monoclinic C20H18 (space group #5), +3.6% biaxial (001) strain at constant perpendicular cell length by HSE06+D3 → calculated band-gap energy 4.05 eV
orthorhombic Ga2MgPt4Zr (space group #38), +2% isotropic strain within the (001) plane by PET-OMAD-S (machine-learned potential) (remark: doubtful: the cell isn't fully relaxed) → average volume per atom 16.4 Å3/atom
zinc-blende PbTe by HSE06 → calculated band-gap energy 0.88 eV [experiment: PbTe (cubic, Fm-3m): band gap = 0.31 eV (298 K)]
rhombohedral Ga2STe (space group #160), [1-100] axis strained uniaxially by -2% by rev-vdW-DF2 (remark: doubtful) → hole effective mass mh* harmonically averaged over directions 0.331 m_e
Ge3P4 (space group P-43m) by LDA → average volume per atom 19.5 Å3/atom
trigonal GePbV (space group #151) by WC (remark: doubtful: it includes the strain energy of another functional's geometry) → formation energy per atom 0.25 eV atom⁻¹
rhombohedral CdSe2Sn4Te3 (space group #160) by PET-OMAD-S (machine-learned potential) → average volume per atom 28.2 Å3/atom
trigonal SSe7Ti2V2 (space group #156) by HSE06+D3(BJ) → largest atomic spin magnetic moment 1.305 μB